First-principles data

formula	symmetry	case	theory	remark	result
fluorite cadmium fluoride	-	+2.4% (001) biaxial strain, out-of-plane dimension fixed	PET-OMAD-S (machine-learned potential)	-	strain energy 11.15 meV/atom; mean in-plane stress (negative in compression) 5.431 GPa
hexagonal diamond silicon	-	+3% (0001) biaxial strain, out-of-plane dimension fixed	PBEsol	-	strain energy 25.18 meV/atom; mean in-plane stress (negative in compression) 6.314 GPa
alpha-tantalum	-	(001) in-plane biaxial strain of +3%	optB88-vdW	doubtful	strain energy 19.16 meV/atom
tetragonal rutile tin dioxide	-	-3% (001) biaxial strain, out-of-plane dimension fixed	AM05+SOC	-	strain energy 30.98 meV/atom; mean in-plane stress (negative in compression) -14.13 GPa
wurtzite gallium nitride	-	(0001) in-plane biaxial strain of -2.25%	LDA	-	strain energy 16.37 meV/atom; mean in-plane stress (negative in compression) -10.87 GPa
hexagonal AuGeLa	P6_3mc, #186	(0001) in-plane biaxial strain of +1.5%	r2SCAN	-	strain energy 5.192 meV/atom; mean in-plane stress (negative in compression) 2.417 GPa
bromellite (beryllium oxide)	-	(0001) in-plane biaxial strain of -0.5%	r2SCAN	-	strain energy 0.722 meV/atom; mean in-plane stress (negative in compression) -2.809 GPa
face-centered cubic iridium	-	sheared by +4.5% between the [001] and [110] axes	PET-OMat-S (machine-learned potential)	-	strain energy 23.22 meV/atom; shear stress component 11.40 GPa
magnesium aluminate spinel	Fd-3m, #227	uniaxial [001] strain of -3%, laterally clamped	rigid-ion Morse (force field)	-	strain energy 7.209 meV/atom; tension-positive uniaxial stress -8.325 GPa
hexagonal close-packed silver	-	(0001) in-plane biaxial strain of -0.5%	PBEsol	doubtful	strain energy 0.586 meV/atom
fluorite-type AuGa2	-	+3% (001) biaxial strain, out-of-plane dimension fixed	r2SCAN	doubtful	strain energy 18.62 meV/atom
TiSi2C3	P3m1	+1.5% biaxial strain in the (0001) plane	PET-OMat-S (machine-learned potential)	-	strain energy 6.688 meV/atom; mean in-plane stress (negative in compression) 6.065 GPa
zinc-blende indium phosphide	F-43m, #216	under uniaxial strain of +1.2% in the [110] direction	Vashishta (force field)	-	strain energy 0.929 meV/atom; tension-positive uniaxial stress 0.979 GPa
NaCl-type barium selenide	-	(001) in-plane biaxial strain of +1%	SevenNet-0+D3(BJ) (machine-learned potential)	-	strain energy 2.133 meV/atom; mean in-plane stress (negative in compression) 0.930 GPa
antiperovskite Ca3NSb	-	-3% (111) biaxial strain, out-of-plane dimension fixed	PBEsol	-	strain energy 22.01 meV/atom; mean in-plane stress (negative in compression) -5.517 GPa
3C-SiC	F-43m	-1.2% biaxial strain in the (001) plane	revTPSS	-	strain energy 4.143 meV/atom; mean in-plane stress (negative in compression) -5.356 GPa
HfSiC2	R3m	+2% uniaxial strain along [0001], other dimensions held	optB88-vdW	-	strain energy 5.893 meV/atom; tension-positive uniaxial stress 7.096 GPa
trigonal MgO3Zn2	P3m1, #156	uniaxial [0001] strain of +1.5%, laterally clamped	PBEsol	-	strain energy 1.270 meV/atom; tension-positive uniaxial stress 3.387 GPa
tetragonal GeSi3	P-4m2, #115	-2.4% (001) biaxial strain, out-of-plane dimension fixed	PBEsol	-	strain energy 16.31 meV/atom; mean in-plane stress (negative in compression) -5.542 GPa
B2 AgMg	-	+4.5% (001) biaxial strain, out-of-plane dimension fixed	EAM (force field)	-	strain energy 32.08 meV/atom; mean in-plane stress (negative in compression) 5.112 GPa
NaYSe2	R-3m	-0.8% biaxial strain in the (0001) plane	PBE	-	strain energy 1.024 meV/atom; mean in-plane stress (negative in compression) -0.796 GPa
hexagonal close-packed zinc	-	under uniaxial strain of +2.4% in the [11-20] direction	PBEsol	doubtful: the k-mesh, or the interpolation on it, may be too coarse	strain energy 3.899 meV/atom; tension-positive uniaxial stress 3.475 GPa
cubic magnesium oxide	Fm-3m, #225	(110) in-plane biaxial strain of +2%	PBE+D3	doubtful	strain energy 8.450 meV/atom; mean in-plane stress (negative in compression) 7.014 GPa
rhombohedral MgO2Zn	R-3m, #166	(0001) in-plane biaxial strain of +3%	PBE+D3(BJ)	-	strain energy 18.48 meV/atom; mean in-plane stress (negative in compression) 9.719 GPa
SnSi5	I-4m2	+3% biaxial strain in the (001) plane	GFN1-xTB (tight binding)	-	strain energy 13.81 meV/atom; mean in-plane stress (negative in compression) 3.068 GPa
orthorhombic iron diselenide	-	under uniaxial strain of +2% in the [001] direction	LDA	-	strain energy 4.272 meV/atom; tension-positive uniaxial stress 4.562 GPa
T2-Al2C2Mg	-	(11-20) in-plane biaxial strain of +1.6%	PBE+D3(BJ)	-	strain energy 5.217 meV/atom; mean in-plane stress (negative in compression) 4.747 GPa
LiC	Immm	-0.8% biaxial strain in the (001) plane	LDA	-	strain energy 0.958 meV/atom; mean in-plane stress (negative in compression) -1.139 GPa
zinc-blende gallium arsenide	-	uniaxial [110] strain of +2.4%, laterally clamped	PBEsol	-	strain energy 5.188 meV/atom; tension-positive uniaxial stress 2.987 GPa
tetragonal potassium tetrabromoplatinate(II)	P4/mmm, #123	(001) in-plane biaxial strain of -1%	PET-MAD-S 1.6 (machine-learned potential)	-	strain energy 0.809 meV/atom; mean in-plane stress (negative in compression) -0.389 GPa
fluorite-type Ga2Pt	-	(110) in-plane biaxial strain of -1%	PET-MAD-S 1.6 (machine-learned potential)	-	strain energy 0.664 meV/atom; mean in-plane stress (negative in compression) -0.728 GPa
InGaP2	P3m1	+3.6% uniaxial strain along [0001]	PW91	-	strain energy 12.01 meV/atom; tension-positive uniaxial stress 4.570 GPa